Calculated properties

When a (010) slab of CrPt5 [Cmmm, orthorhombic] (17.5 Å thick film) is calculated with GGA-PBEsol, the surface energy is 2.0 J m⁻².
When a (100) slab of Au5Ag2Al [Pbam, orthorhombic] (14.0 Å thick film) is calculated with HSE06 (remark: doubtful: it includes the strain energy of another functional's geometry), the surface energy is 0.9 J m⁻².
Experiment gives Mg0.4Zn0.6O (alloy, wurtzite, P63mc) an optical gap of 4.35 eV (film, 298 K, approximate, excitonic absorption edge, barrier layers, optical transmittance). We ran AM05 on ordered Mg0.4Zn0.6O [C2, monoclinic] and found that its calculated Eg is 1.7 eV.
When CoPd3Ni3 [Imm2] is calculated with EAM (force field), the incompressibility is 160 GPa.